Formula  System  Theory  Remark  Result
2×1-reconstructed (100) face of silicon with one hydrogen atom chemisorbed on every dimer atom  band of the Si-H stretch of SiH bonded to three Si (one mode per cell) at the reacting site before the step Si-H* + SiPh(OMe)3 → Si-SiPh(OMe)2* + MeOH, in-plane cell area of 1.2 nm²  r²SCAN+rVV10  -  d_avg of the bonds involved in the stretching mode 1.493 Å; axial component of the bond's Cartesian interatomic force constant 16.1 eV/Å²
α-cristobalite SiO₂(101) surface with 4.9 single silanol groups per nm²  band of the antisymmetric N-C stretch of CH3 bonded to N (mixed with the rock of CH3 bonded to N; the lower in wavenumber of 2 such; one mode per cell) at the reacting site after the step O-Mo(NMe2)3* → O-MoH(NMe2)2* + MeN=CH2 (earlier: Mo(NMe2)4 binds at O-H and loses NMe2 as HNMe2), in-plane cell area of 1.6 nm²  GGA-PBEsol  the product may have lower forms  d_avg of the bonds involved in the stretching mode 1.457 Å
clean Mo(110)  band of the N-N stretch of NH2 bonded to Mo and N (mixed with the skeletal bend at Mo bonded to 10 Mo and N; one mode per cell) at the reacting site after the step N2H4 → NHNH2* + H* (N2H4 dissociates at a bond to H), in-plane cell area of 1.1 nm²  GGA-PBEsol  the product may have lower forms  d_avg of the bonds involved in the stretching mode 1.443 Å
clean Ir(111)  band of the Si-H stretch of SiH bonded to three Ir (one mode per cell) at the reacting site after the step SiH3* → SiH2* + H* (earlier: SiH4 dissociates at its bond to H), in-plane cell area of 1.0 nm²  rev-vdW-DF2  one H had left the Si atom beforehand, which the equation doesn't show; the product may have lower forms  d_avg of the bonds involved in the stretching mode 1.493 Å